When a (100) slab of Al2BP3 (about 7 Å thick (on the ordered crystal's own axes)) is calculated with LDA, the theoretical direct gap Eg,dir is 0.798 eV.

When the (101) facet of Y3AgZn2 (P4/mmm) (13.4 Å film) is calculated with r2SCAN+D3(BJ)-ATM, the density of electronic states g(E) within roughly 0.2 eV on either side of the Fermi level is 0.831 states/eV per atom.

When SrMgAgAl2 (Imm2) is calculated with mBEEF, the density of electronic states g(E) within roughly 0.4 eV on either side of the Fermi level is 0.445 states/eV per atom.

We ran HSE06 on a Zn atom occupying a Cu lattice site (ZnCu) in 2H-YCuO2 (P6_3/mmc) (1 in 8) and found that its cell length a is 3.521 angstrom, its c lattice constant is 11.50 angstrom, its average bond length at the dopant site (2 nearest neighbors) is 1.929 angstrom and its relative variation of the volume per atom is 0.709 %.